formula  space group  functional  result
ScSeS  P-1  Boltzmann equation in the hybrid HSE06  share of the lattice thermal conductivity that is tunnelling between modes at 300 K by the Boltzmann equation in HSE06 6.49 %; ratio of the lattice thermal conductivity in HSE06 at 300 K in the best direction to that in the worst 1.6; lattice thermal conductivity in HSE06 at 300 K in the worst direction 1.96 W/(m K); mean width of the phonons, as a share of their frequency, in HSE06 at 300 K 2.8 %; mean lattice thermal conductivity at 300 K by the Boltzmann equation in HSE06 2.69 W/(m K)
NiSb2O4  P42/mbc  Boltzmann equation in the hybrid HSE06  share of the lattice thermal conductivity that is tunnelling between modes at 300 K by the Boltzmann equation in HSE06 10.16 %; mean width of the phonons, as a share of their frequency, in HSE06 at 300 K 2.2 %
KAgV₂Te₂O₁₂  P3̄, #147  Boltzmann equation in the hybrid HSE06  share of the lattice thermal conductivity that is tunnelling between modes at 300 K by the Boltzmann equation in HSE06 24.99 %; ratio of the best direction's lattice thermal conductivity to the worst's at 300 K by the Boltzmann equation in HSE06 4.39; lattice thermal conductivity in its worst direction at 300 K by the Boltzmann equation in HSE06 0.43 W/(m K); mean width of the phonons, as a share of their frequency, in HSE06 at 300 K 5.1 %; mean lattice thermal conductivity in HSE06 at 300 K 1.39 W/(m K)
HfSnO₄  P2₁/c, #14  Boltzmann equation in the hybrid HSE06  share of the lattice thermal conductivity that is tunnelling between modes at 300 K by the Boltzmann equation in HSE06 3.67 %; ratio of the best direction's lattice thermal conductivity to the worst's at 300 K by the Boltzmann equation in HSE06 1.28; lattice thermal conductivity in HSE06 at 300 K in the worst direction 10.5 W/(m K); mean width of the phonons, as a share of their frequency, at 300 K by the Boltzmann equation in HSE06 1.09 %; mean lattice thermal conductivity at 300 K by the Boltzmann equation in HSE06 11.99 W/(m K)